{"compound": "AgCuAuSn", "space_group": "#47", "method": "SG4", "remark": "doubtful", "mean Fermi velocity [10⁵ m/s]": 11.12}
{"compound": "La₂ZnSi", "space_group": "#123", "method": "PBEsol", "mean Fermi velocity [10⁵ m/s]": 3.307}
{"compound": "RuSi", "space_group": "#194", "method": "TM", "remark": "doubtful", "mean Fermi velocity [10⁵ m/s]": 2.657}
{"compound": "TiSi", "space_group": "#123", "method": "SCAN", "remark": "doubtful", "mean Fermi velocity [10⁵ m/s]": 4.999}
{"compound": "Ag₃Cd", "space_group": "#221", "system": "at the lattice parameters of Ag₃In", "method": "MS2", "remark": "doubtful", "mean Fermi velocity [10⁵ m/s]": 12.66}
{"compound": "RuIr", "space_group": "P-3m1", "system": "-1% biaxial strain in the (0001) plane", "method": "WC", "mean Fermi velocity [10⁵ m/s]": 5.204}
{"compound": "InBi", "space_group": "#187", "system": "[0001] axis strained uniaxially by -1%", "method": "PBEsol", "mean Fermi velocity [10⁵ m/s]": 9.881, "uniaxial stress, positive in tension [GPa]": -0.298}
{"compound": "TiMoN2", "space_group": "P-3m1", "method": "PBEsol", "remark": "doubtful", "mean Fermi velocity [10⁵ m/s]": 3.437}